Q: What does harmonic transition-state theory on r2SCAN+rVV10//rev-vdW-DF2 give for the reaction NH3* → NH2* + H* on Ru(0001) precovered with 1.9 chd per nm² (1.59 nm² cell, chd: 1,3-cyclohexadiene) (remark: the same calculation in rev-vdW-DF2 missed its lab check on clean surfaces' barriers; any barrier to entering the layer is left out)?
A: The log10 of the unblocked reaction probability per gas-surface encounter at 300 °C (no blocking by the layer) is -4.3.

Q: What does harmonic transition-state theory on RPBE//rev-vdW-DF2 give for the reaction Mo((CH3)3CN)2(N(CH3)2)2* → Mo(CH3C(CH2)(CH3)N)((CH3)3CN)(N(CH3)2)2* + H* on Mo(110) precovered with 14.3 Zn per nm² (1.75 nm² cell) (remark: may be too fast, as any rise to the separated fragments isn't counted)?
A: The log10 of the reactive sticking coefficient at 300 °C is -41.7.